We ran r²SCAN+U on TlUV2O8 (P-3m1) and found that its V/N is 18.6 Å3/atom.